HSE06 hybrid DFT run on 4H-SiC (P63mc), C on Si's site next to Sc on Si's site, 4H polytype, charge 0, spin 1/2, on the hexagonal site of Si and the quasi-cubic site of Si, about Cs symmetry, nucleus: C with 4 Si at 1.88 to 1.89 Å, 2.93 Å from the atom with the most spin finished: ¹³C hyperfine tensor eigenvalue with the smallest absolute value = 9.03 MHz, A(¹³C) principal value (second largest in magnitude) = 9.30 MHz, largest-magnitude principal component of the carbon-13 HFC tensor = 21.3 MHz, core-polarization contribution to the ¹³C isotropic hyperfine coupling constant = -4.05 MHz
HSE06 hybrid DFT run on diamond (C), substitutional Ag, charge +2, spin 1/2, about C3v symmetry, nucleus: C with 4 C at 1.52 to 1.54 Å, 3.64 Å from the atom with the most spin, mean of 3 alike finished: ¹³C hyperfine tensor eigenvalue with the smallest absolute value = 7.01 MHz, A(¹³C) principal value (second largest in magnitude) = 7.13 MHz, largest-magnitude principal component of the carbon-13 HFC tensor = 12.3 MHz, core-polarization contribution to the ¹³C isotropic hyperfine coupling constant = -1.38 MHz